Computed values

According to r2SCAN+rVV10, a surface O atom (bonded to H and 2 Al, and to Zn of the adsorbate; donating 2 H bonds to O; level with the adsorbate-free surface's top heavy atom; one of 2 alike) beside the adsorbed product of the step O-H* + ZnEt2 → O-ZnEt* + C2H6 on hydroxylated α-Al2O3(0001), with 15.3 bridging OH per nm² (coverage 0.73 per nm²) (remark: the product may have lower forms) has a d_O-H of 0.98 Å, a d_min(O–Al) of 1.82 Å, a maximum O–Al bond length of 2.00 Å, a d(O–Zn_ads) of 2.28 Å and a shortest donated H···O hydrogen-bond length of 2.02 Å.
According to r2SCAN+rVV10, a surface O atom (bonded to H, and to Xe of the adsorbate; accepting an H bond from O, donating an H bond to O; 1.4 Å above the adsorbate-free surface's top heavy atom) beside reacted XeF2 (split into FHOXe (with OH from the slab, with no bond to the surface) and F (on Si)) on (101) face of alpha-cristobalite SiO₂ carrying 4.9 hydroxyls per square nanometre as single silanols (surface coverage 0.61 nm⁻²) (remark: other products may be lower) has a d_O-H of 0.98 Å, a d(O–Xe_ads) of 2.08 Å, a H···O distance as donor D in D–H···O of 1.95 Å and a r(H···A) as hydrogen-bond acceptor from O–H of 1.69 Å.